Computed values

According to r2SCAN meta-GGA, an extra Rh atom in amorphous SiO2 with one OH group per six Si (charge state -1, averaged over the lowest-energy site in each cell) (remark: this method missed its lab check; the glass is a bond-switching model) has a distance from Rh to its nearest atom of 1.68 Å. At the r2SCAN meta-GGA level, interstitial Rh in amorphous Si4O5N2 (charge state -1, averaged over the lowest-energy site in each cell) (remark: this method missed its lab check; a learned potential made the glass) shows a distance from Rh to its nearest atom of 2.03 Å.